Calculated properties

When C5H4BrNO in No. 33 is calculated with r2SCAN+rVV10, the E_form is -0.15 eV/atom.